First-principles data

| formula | space group | functional | calculated VBM–CBM gap [eV] |
|---|---|---|---|
| HINa₂ | P4/mmm | r2SCANh | 3.92 |